Within r²SCAN, a (11-20)-oriented surface of Sc3Ru3Ge2B (P-62m, No. 189) (outermost layer Sc, subsurface 2 Ru and, on the other side, outermost layer Ru, subsurface 2 Sc and Ge2B) is found to have an average surface energy of 2.30 J/m2 and an isotropic part of the mean tensile surface stress of 2.8 N/m.
Within r²SCAN, a (100)-oriented surface of CaSc2S4 (calcium scandium sulfide) (Pnma, No. 62) (outermost layer Ca, subsurface S, from the bulk band edges) is found to have an E_vac − E_CBM of 3.5 eV.
S on Hg's site in Hg3CdS4 (I-42m) (site 2a at 0 0 0, in the growth that favours it most) was studied in r2SCAN+rVV10 with HSE06 band edges (remark: further charges may be stable), where its ΔE_f(q = +4) with the Fermi energy at the VBM equals 1.13 eV, its ΔE_f(q = +2) with the Fermi energy at the VBM equals 0.83 eV, its ΔE_f(q = +1) with the Fermi energy at the VBM equals 1.06 eV and its ΔE_f(q = 0) with the Fermi energy at the VBM equals 1.68 eV.
Within r²SCAN, a substitutionally disordered alloy of Sr0.75Ca0.25Rh2Ge2 (I4/mmm, No. 139) is found to have a formation energy of -0.9 eV atom⁻¹.
The (001) surface of Mn2B3 (Cmcm) (ending in Mn2B3 over Mn2B3) was studied in r²SCAN, where its workfunction equals 5.0 eV.
Within r2SCAN+U, a substitutionally disordered alloy of Y0.625La0.375VO3 (P21/c, No. 14) is found to have an average magnitude of the local V spin moment (atomic spheres) of 1.51 Bohr magnetons.
Within r²SCAN, a (100)-oriented surface of quaternary Heusler CrFeCoGa (outermost layer half a plane of FeCo, subsurface CrGa) is found to have an average surface energy of 2.45 J/m2 and an isotropic part of the mean tensile surface stress of 1.4 N/m.
A random alloy of LaV0.75Pd0.25O3 (P21/c) was studied in HSE06, where its calculated VBM–CBM gap equals 0.7 eV.
A (01-11)-oriented surface of CdI2-type NiTe2 (outermost layer Te, subsurface Ni) was studied in r2SCAN+rVV10, where its surface energy σ equals 0.6 J/m2.
Within r2SCAN+U, the (110) surface of Fe2O(SO4)2 (C2/m) (ending in half a plane of O over O, S, half a plane of O and Fe) is found to have an outward relaxation of surface O atoms relative to the slab center of 0.07 angstrom.
A (111)-oriented surface of L12 ScRh3 (outermost layer ScRh3, subsurface ScRh3) was studied in r²SCAN, where its surface energy σ equals 2.0 J/m2.
Ge vacancy in Ga2GeSe (I-42d) was studied in r2SCAN with HSE06 band edges (remark: further charges may be stable), where its photoluminescence linewidth at 300 K for recombination of a valence-band hole with the defect in charge state -1 equals 0.31 eV.
RaGa2I6 (radium gallium iodide) (R3, No. 146) was studied in r2SCAN+rVV10, where its formation energy equals -1.0 eV atom⁻¹.
Within r²SCAN, a (01-11)-oriented surface of Ba6PtRu2O12Cl2 (P-3m1, No. 164) (outermost layer O, subsurface Ba and BaO2Cl, from the bulk band edges) is found to have an ionization potential (IP) of 3.8 eV.
A (102)-oriented surface of LiPrO2 (lithium praseodymium oxide) (P21/c, No. 14) (outermost layer PrO, subsurface O) was studied in r²SCAN, where its outward relaxation of surface O atoms relative to the slab center equals -0.40 angstrom and its outward relaxation of surface Pr atoms relative to the slab center equals -0.17 angstrom.
Within r²SCAN, a (001)-oriented surface of intermetallic La4Pd3Ga (Pmm2, No. 25) (outermost layer La, subsurface Ga) is found to have a workfunction of 2.7 eV.